[r²SCAN] V4CrAl3 (Pmmm): E_form = -0.21 eV/atom
[r²SCAN+rVV10] ordered Tl2Te0.5S0.5 (C2/c): V_zz(Te) = -13.6 ×10²¹ V/m², Te-site field-gradient asymmetry parameter = 0.27, V_zz(S) = -0.62 ×10²¹ V/m², S-site field-gradient asymmetry parameter = 0.57, S NQCC (absolute value) = 1.04 MHz, frequency of the uppermost S NQR line = 0.546 MHz
[r²SCAN+rVV10] C12H10Br2Te (I41): closest C–H contact distance = 1.08 angstrom, shortest C–C bond length = 1.39 angstrom, closest C–Te contact distance = 2.14 angstrom, closest Te–Br contact distance = 2.70 angstrom
[r²SCAN] Ca6Cu2Ag (Immm): E_form = -0.09 eV/atom